DFT results

Within r2SCAN+U+rVV10, MnSO3·3H2O [P21/c] is found to have a K0 of 49 GPa.
monoclinic Am2AlH7 [C2/c] was studied in DFT-r2SCAN, where its number of 6d electrons per americium atom in filled states equals 1.7, its band center ε_6d − E_VBM of occupied Am states equals -4.97 eV, its number of 5f electrons per americium atom in filled states equals 6.8, its band center ε_5f − E_VBM of occupied Am states equals -0.74 eV, its number of 3p electrons per aluminum atom in filled states equals 1.7 and its band center ε_3p − E_VBM of occupied Al states equals -5.98 eV.
Within r2SCAN+U, SrMnAsO6 [P312] is found to have an imaginary dielectric function ε2 (interband only) at 0.5 eV of 12, an imaginary dielectric function ε2 (interband only) at 0.75 eV of 10, an imaginary dielectric function ε2 (interband only) at 1 eV of 6.5, an imaginary dielectric function ε2 (interband only) at 1.25 eV of 4.1, an imaginary dielectric function ε2 (interband only) at 1.5 eV of 0.95 and an imaginary dielectric function ε2 (interband only) at 2 eV of 0.24.
Within r2SCAN+rVV10, triclinic Rb4Fe2S5 [P-1] is found to have an average Bader volume per Rb atom of 28.3 Å^3, an average Bader volume per Fe atom of 11.9 Å^3 and an average Bader volume per S atom of 34.7 Å^3.
triclinic C12H12Cl3NO2 [P-1] was studied in r2SCAN+rVV10, where its distance to the convex hull equals 303 meV atom⁻¹, its cohesion energy equals 4.68 eV atom⁻¹ and its ρ equals 1.66 g/cm³.
ZrGe [Fm-3m] was studied in DFT-r2SCAN, where its CIELAB lightness equals 76, its a* coordinate in CIELAB color space equals 2, its b* equals 4 and its C* equals 4.
rhombohedral Ba4Nb2TcO12 [R3m] was studied in DFT-r2SCAN, where its distance to the convex hull equals 7 meV atom⁻¹, its cohesion energy equals 6.13 eV atom⁻¹ and its ρ equals 6.30 g/cm³.
Within DFT-r2SCAN, Na6PdAu2 [R-3m] is found to have an average QTAIM charge of Na of 0.74 e, an average QTAIM charge of Pd of -1.18 e and an average QTAIM charge of Au of -1.64 e.
Within DFT-r2SCAN, Y3Rh8In [R3m] (remark: metallic, and in good metals electrons carry most of the heat) is found to have a Pugh ratio (K/G) of 2.70, a P-wave velocity VP of 5.11 km/s, a transverse speed of sound of 2.54 km/s, an average elastic wave velocity vm of 2.85 km/s, a Debye temperature of 328 K and a lower limit of lattice thermal conductivity of 0.85 W/m-K.
Within DFT-HSE06, CdPdH2F8 [C2/m] is found to have a calculated E_gap of 4.14 eV.
Within r2SCAN+rVV10, orthorhombic ZnInSnSe4 [Imma] is found to have an E_f of -0.57 eV atom⁻¹.
Within DFT-r2SCAN, LaMn2C2 [I4/mmm] is found to have an average Bader volume per La atom of 20.4 Å^3, an average Bader volume per Mn atom of 9.4 Å^3 and an average Bader volume per C atom of 12.8 Å^3.